DFT results

W-Co-Pt compound WCoPt$_{2}$ (#139) / PBEsol / N(E) within ~0.2 eV of E$_{F}$ 1.159 states/eV per atom / Fermi velocity averaged over the Fermi surface 2.548 10⁵ m/s / spin polarization around the Fermi energy -40.33 % / Voigt–Reuss–Hill shear modulus 141.0 GPa / VRH Young's modulus 366.7 GPa / single-crystal elastic constant C11 420.9 GPa
Pt$_{2}$Co$_{3}$NiCu$_{2}$Ru$_{8}$ (#107) / PBEsol / mean atomic volume 13 Å³ per atom
Fe6GaSi (P4/mmm) / LDA / magnetic moment 1.3 μB per atom
Zr$_{2}$Ti$_{2}$C$_{3}$ (zirconium titanium carbide) (#12), (010) face, film 8.1 angstroms in thickness / HSE06 / N(E) within ~0.2 eV of E$_{F}$ 0.431 states/eV per atom
V3C (Pnma) / HSE06 / N(E) within ~0.4 eV of E$_{F}$ 0.510 states/eV per atom
Ni-Cu-In compound NiCuIn$_{3}$ (#156) / PBEsol / N(E) within ~0.4 eV of E$_{F}$ 0.263 states/eV per atom
Hf-Li-Au-Hg compound HfLiAu$_{3}$Hg (#8) / PBEsol / mean atomic volume 18 Å³ per atom
CaGe2O5 (P-1), Ru substituting for Ge (site 3 of 3), 1 in 8 / r2SCAN+rVV10 / calculated energy separation between the highest filled and lowest empty states 1.405 eV